Simulation summary

formula, space group, case, functional, mean density of states in a window of roughly ±0.4 eV centred on EF [states/eV per atom]
Ta₄GaP, P4/mcc, "gallium-site lead (PbGa), site fraction 1/4", DFT-r2SCAN, 0.495
Hf₃NbTi₂C₆, C2/m, -, DFT-r2SCAN, 0.182
WRu₃Ge₄, R3, "neutral vacancy on the tungsten sublattice (VW), supercell of 32 atoms", r2SCAN+SOC, 0.524
B2 PdAl, Pm-3m, "Pt substituting for Al, 3.7% Pt", DFT-HSE06, 0.261